First-principles data

Within PBE, Ag2BaTiSe4 (I222) is found to have a formation energy of -1.0 eV per atom.